| formula | symmetry | case | method | result |
|---|---|---|---|---|
| N2Ra3Sb2Sr3 | P63/mmc | - | hybrid DFT (HSE06) | computed band-gap energy 1.38 eV |
| O7RuSr3Ti | I4mm | - | r2SCAN+U | shear elastic modulus 89 GPa; Young's modulus E 225 GPa |
| tetragonal BaO2 | I4/mmm | - | PBE0 | net spin moment 0.00 μB per atom |
| HfTe4 | P4/mcc | - | r2SCAN, quasi-harmonic to first order | α_c (300 K, r²SCAN) 12.6 ×10⁻⁶ K⁻¹ |
| AsCaCu | P63/mmc | - | DFT (r2SCAN) | V/N 19.8 Å3/atom |
| BFe4Tb | P6/mmm | - | DFT (r2SCAN) | bulk modulus 151 GPa |
| As4Rb2Zn5 | Cmcm | - | r2SCAN+rVV10 | net spin moment 0.00 μB per atom |
| LaPd4Te2 | P42/mnm | - | DFT (r2SCAN) | E_f -0.81 eV atom⁻¹ |
| Ga2O4Pb | Ama2 | (100) face | DFT (r2SCAN) | ionization potential (IP) 6.53 eV |
| Ta4SiB | P4/mcc | - | the Boltzmann equation for a metal (r2SCAN, scaled by Ziman's formula, with PBEsol's spin-orbit correction) | Ziman resistivity ρ_e-ph at T = 77 K (r²SCAN plus SOC correction, if any) 4.31 micro-ohm cm |
| AsS4Th5 | Immm | - | Ziman's formula (on r2SCAN's electron-phonon coupling, with PBEsol's spin-orbit correction) | (1/ρ)(dρ/dT) of the phonon-limited resistivity at 300 K in r2SCAN with any SOC correction 0.351 % per K |
| Mg2NiNb2O8 | C2/c | - | DFT (r2SCAN) | computed band-gap energy 2.64 eV |